Crystal  Symmetry  System  Theory  Remark  Result
isolated Zn adatom on Au(100)  -  -  r2SCAN+rVV10  this method missed its lab check on barriers; a lower route may have been missed  activation barrier for atomic exchange between the adatom and the surface layer 0.267 eV
one added water molecule (whole or as two hydroxyls) in amorphous InGaZnO4 of low density (5.53 g/cm³)  -  at a site beside a void where it rests at charge 0 as two hydroxyls, with O bonded to Zn at 1.96 Å, Zn at 2.00 Å, Zn at 2.02 Å, and O bonded to Zn at 2.00 Å, In at 2.11 Å, Fermi level at the conduction band minimum, against water vapour  HISS  a learned potential made the glass; not checked against measurements, and a related check on crystals missed; without dispersion; one site in one model; includes a lasting rearrangement of the glass  defect formation energy, q = 0 -2.04 eV
gas-phase proton-transfer reaction Ga(CH3)2(OH) + H2O → Ga(CH3)(OH)2 + CH4  -  -  transition-state theory with Eckart tunneling on CCSD(T)//ωB97X-D3(BJ)  the same calculation in ωB97M-V missed its lab check on rates; its basis overbinds saddles with such heavy atoms, so the barrier is probably too low  log10 of the bimolecular rate constant in cm³/(molecule·s) at 100 °C (high-pressure limit) -21.7; log10 of the bimolecular rate constant in cm³/(molecule·s) at 200 °C (high-pressure limit) -20.1; log10 of the bimolecular rate constant in cm³/(molecule·s) at 300 °C (high-pressure limit) -18.9; log10 of the bimolecular rate constant in cm³/(molecule·s) at 400 °C (high-pressure limit) -18.1
cubic SrTiO3 (Pm-3m) with a 3.7% Sn fraction on the Ti sublattice (6.2×10²⁰ cm⁻³)  -  periodic neutral impurities, r2SCAN lattice of the undoped host, spin-orbit coupling neglected  r2SCAN meta-GGA  not checked against measurements; forms that distort the whole host were lower  dopant-induced shift of the lowest CBM sublevel 0.027 eV; spectral weight of the lowest sublevel of the split CBM 82 %; doping-induced shift of the second-lowest level of the split conduction band edge 0.320 eV; spectral weight of the second-lowest sublevel of the split CBM 14 %
hexagonal La2O3  P-3m1  La-site Ge adjacent to La-site Si (Ge_La–Si_La), charge +1, spin 1/2, about C1 symmetry, nucleus: O with 1 Ge at 1.87 Å and 5 La at 2.76 to 3.01 Å, 1.87 Å from the atom with the most spin  r2SCAN on HSE06 geometries  this charge is never the stable one; in a test radical the isotropic part was over 25% off the all-electron value  ¹⁷O isotropic hyperfine coupling constant -52.1 MHz; ¹⁷O anisotropic HFCC A_aniso (A∥ = A_iso + 2A_aniso) -22.3 MHz
CH3CH(CH3)CH3(ads) on NiAl(100) with Al termination  -  -  detailed balance with unit sticking on rev-vdW-DF2  this method missed its lab check on binding energies  log10 k_des (s⁻¹) at 200 °C 11.4; log10 k_des (s⁻¹) at 300 °C 12.0; log10 k_des (s⁻¹) at 400 °C 12.4
Zr diffusion along the coincidence interface of Ru(0001) with Ti-terminated TiN(111)  -  matched at 16:13 surface cells, rotated by 13.9°, TiN strained by 0.3% and 0.3%  r2SCAN meta-GGA  this method missed its lab check; an idealized interface  [2-1-10] diffusion activation energy, migration plus any defect formation 3.91 eV; [01-10] diffusion activation energy, migration plus any defect formation 3.91 eV; activation energy difference relative to bulk diffusion, along the easiest direction -0.84 eV; Q_gb,min − Q_bulk + E_seg -1.17 eV
hydroxylated α-Al2O3(0001) (15.3 bridging OH/nm²)  -  gain peak (mostly the C-H stretch of CH2 bonded to two C) in the infrared difference spectrum (after less before, reacting groups only, field normal to the surface, 20 cm-1 line width) of the step Ru(chd)(CO)3 → Ru(chd)(CO)2* + CO (chd = 1,3-cyclohexadiene), 1.4 nm² surface cell  r2SCAN+rVV10  such values missed their lab check in r2SCAN+rVV10; the product may have lower forms  harmonic vibrational frequency 3041 1/cm
Si(100)-(2×1) with Cl-saturated dimers (1 Cl on each dimer Si)  -  recoil ejection of SiCl from the surface, kick 25° from the outward normal at a random open azimuth to the whole SiCl group, which has 3 Si-Si bonds to the surface and whose Si lies 1.94 Å below the highest atom, 1.18 nm² cell at 0 K  r2SCAN molecular dynamics  this method missed its lab check on differences between elements' cohesive energies; the threshold for a recoil of one of its atoms alone could be quite different  recoil energy threshold 9.17 eV; threshold recoil energy normalized to the frozen-atom removal energy 1.47
Al(C2H5)3* + ZrF4* → Al(C2H5)3F* + ZrF3* over Al-terminated ZrAl3(110) in the D0_23 structure  -  -  RPBE//rev-vdW-DF2  the barrier may be too low, as DFT didn't follow the whole path  E_a relative to separately adsorbed reactants 1.03 eV
Si3H8(ads) → SiH3SiH2SiH2(ads) + H(ads) over Cp-precovered (1.9 per nm²) Ni/Si-terminated NiSi(111)  -  supercell area of 1.54 nm²  r2SCAN+rVV10//rev-vdW-DF2  the same calculation in rev-vdW-DF2 missed its lab check on clean surfaces' barriers; getting through the layer probably has a higher barrier; the top lies below the separated reactants or products  forward activation barrier from the adsorbed reactant -0.03 eV; reverse E_a relative to isolated adsorbed products 1.45 eV; apparent activation energy relative to the gas-phase reactant -0.61 eV
nitrogen dangling bond with three Ga neighbours plus an added H atom, near the interface of Si3N4 grown on the polar faces of GaN  -  distance from interface 2 1.1 Å, within GaN, (000-1) N-face in contact with Si3N4  HISS  one site in one model; a lower structure may be missing; not checked against measurements  ΔE_rxn for passivation at E_F = (E_C + E_V)/2 of GaN (molecular H2 reservoir, negative = exothermic) -2.46 eV
aqueous cleavage of the Ge-Ge bond of GeH3-GeH3 (a cluster model of germanium) by HF2⁻ with NH4⁺  -  1 M pre-complexed etchant, +3 explicit H2O, direct reaction, no adduct formed  PBE0-D3(BJ)/SMD//B3LYP-D4  this method missed its lab check; ωB97M-V's barriers for Ge and SiGe are far above those from measured etch rates  Gibbs free energy barrier at 25 °C (largest rise from the reactants or any preceding minimum) 152.9 kJ/mol; log10 of the reaction rate per bond in 1/s from the Eyring equation at 25 °C with the preassociated etchant complex at 1 M -14.0
α-PdCl2(110)  -  reaction Pd(NMe2)2* → Pd vacancy + Pd(NMe2)2(g) at a top Pd atom (originally bonded to 4 Cl), 1.55 nm² supercell  RPBE//r2SCAN+rVV10  not checked against measurements  energy to desorb the etch product 2.93 eV
RhSi  Pnma  P at a vacancy trap on the Rh sublattice, P coordination: 5 Rh + 3 Si, one Si atom shifted from Si site to Rh site  r2SCAN+rVV10 on rescaled r2SCAN geometries  not checked against measurements; the lowest interstitial has a host atom off its site, which may take a high barrier to reach; in the undisturbed crystal it would dissolve less, bind to vacancies more strongly and perhaps move faster  interstitial P–vacancy binding energy without zero-point correction (positive = attractive) 2.45 eV; trapping energy of interstitial phosphorus at the vacancy (positive if trapping is favourable, including r2SCAN zero-point energy) 2.45 eV
(2×1)-reconstructed Ge(100) surface with one OH/H pair on every dimer and all OH on the same side of the row  -  etch step (*Ge)2(*GeH)Ge(OH) + H2O(g) + H2O(g) → (*Ge)(*GeH)Ge(OH)2 + *GeH + H2O(g) (H2O breaking the Ge-Ge back bond, with a second H2O as the proton's relay), at the Ge initially bonded to O at 1.80 Å and to Ge at 2.44, 2.45 and 2.52 Å, breaking its 2.45 Å bond, 1.28 nm² cell  HSE06-D3(BJ)//r2SCAN+rVV10 with a ωB97M-V cluster correction  r2SCAN+rVV10 missed its lab check on barriers  activation energy E_a with respect to the adsorbed reactant state 2.23 eV; ΔE‡ measured from the separated reactants 0.92 eV; reverse barrier height measured from the adsorbed product state 1.12 eV